First-principles data

Nb<sub>4</sub>N<sub>3</sub> [I4/mmm], Fe<sub>i</sub> by r2SCAN -> QTAIM atomic charge q(Fe) -1.16 e, atomic magnetic moment of iron 0 μ_B, relaxation volume 11.1 Å^3, minimum Fe-Nb distance 2.20 Å
TiSi2 [Cmcm], interstitial Fe by r2SCAN -> QTAIM atomic charge q(Fe) -1.86 e, atomic magnetic moment of iron 0 μ_B, relaxation volume 14.4 Å^3, minimum Fe-Si distance 2.11 Å